formula; case; method; mean length of the stretching bonds [Å]; Cartesian force constant between the bond's two atoms (along the bond) [eV/Å²]; share of the named motion in the band [%]
alpha-cristobalite SiO₂ (101) surface carrying 4.9 × 10¹⁴ single silanols/cm²; "band of the Si-O stretch of O bonded to Hf and Si (mixed with the Hf-O stretch of O bonded to Hf and Si; one mode per cell) at the reacting site before the step Hf-O-H* + SiH(NMe2)3 → Hf-O-SiH(NMe2)2* + HNMe2 (earlier: HfCl4 binds at O-H and loses Cl as HCl, then H2O replaces the grafted group's Cl with OH, releasing HCl (three times)), 1.6 nm² cell"; r2SCAN+rVV10; 1.608; 26.6; 50